- Cd3Se5SnZn in R3m, no. 160: r2SCAN meta-GGA enthalpy of formation -0.56 eV/atom
- Al4CuPt5 in P4/mmm, no. 123: DFT-LDA (remark: doubtful: it includes the strain energy of another functional's geometry) enthalpy of formation -0.89 eV/atom
- Bi2K2Rb2Sn in R-3m, no. 166: DFT (PBEsol) enthalpy of formation -0.18 eV/atom
- O6Ru2V in P-421m, no. 113: DFT-LDA (remark: doubtful: it includes the strain energy of another functional's geometry) enthalpy of formation -1.97 eV/atom
- Hf2W in C2/m, no. 12: rMS-RPBEl (remark: doubtful: it includes the strain energy of another functional's geometry) enthalpy of formation 0.06 eV/atom
- Ag3La2Sn6 in I4mm, no. 107: r2SCAN meta-GGA enthalpy of formation -0.40 eV/atom
- FeIn3 in P42/mnm, no. 136: DFT (PBEsol) enthalpy of formation 0.02 eV/atom
- NaAuO2 in C2/m: HSE06 hybrid DFT (remark: doubtful: it includes the strain energy of another functional's geometry) enthalpy of formation -0.74 eV/atom
- Ag3CsF6 in Cmmm, no. 65: r²SCAN+D3(BJ) (remark: doubtful: it includes the strain energy of another functional's geometry) enthalpy of formation -1.63 eV/atom
- C6H9GaF3NO in P21/c, no. 14: r²SCAN+D3(BJ) enthalpy of formation -0.74 eV/atom
- La3Mg4Sr in P4/mmm, no. 123: DFT (PBEsol) enthalpy of formation -0.06 eV/atom
- BaClS in C2/m, no. 12: SevenNet-l3i5 (machine-learned potential) (remark: doubtful: it relaxed to a cell whose proportions differ from the given one's by over 8%) enthalpy of formation -1.94 eV/atom
- Ge4Rh in P3121, no. 152: PET-OMat-S (machine-learned potential) enthalpy of formation -0.18 eV/atom
- AuMgPdTa in P4mm, no. 99: HSE06 hybrid DFT (remark: doubtful: it includes the strain energy of another functional's geometry) enthalpy of formation -0.40 eV/atom
- CdAl4Sb4Se in R3m: PET-MAD-S 1.6 (machine-learned potential) enthalpy of formation -0.37 eV/atom
- Mg2GeO4 in I4/mmm: MACE-MPA-0 (machine-learned potential) enthalpy of formation -2.07 eV/atom
- C2GeHf2Sn in I-4m2, no. 119: HSE06 hybrid DFT enthalpy of formation 0.36 eV/atom
- S6Se2Sn3Ti in C2, no. 5: r2SCAN meta-GGA (remark: doubtful: it includes the strain energy of another functional's geometry) enthalpy of formation -0.68 eV/atom
- CoInSc3 in P63/mmc, no. 194: HSE06 hybrid DFT (remark: doubtful: it includes the strain energy of another functional's geometry) enthalpy of formation -0.28 eV/atom
- V3InN in Cmcm: DFT (PBEsol) enthalpy of formation -0.57 eV/atom
- IrMgSn2 in Cmcm, no. 63: DFT (PBEsol) enthalpy of formation -0.37 eV/atom
- Au2Ga2Pt3 in R-3m, no. 166: PET-OMat-S (machine-learned potential) enthalpy of formation -0.34 eV/atom
- HgPb2S5Sn2 in Cm, no. 8: SCAN+rVV10 (remark: doubtful: it includes the strain energy of another functional's geometry) enthalpy of formation -0.46 eV/atom
- MnNa2Se4Si in P-4, no. 81: mBEEF (remark: doubtful: it includes the strain energy of another functional's geometry) enthalpy of formation -0.94 eV/atom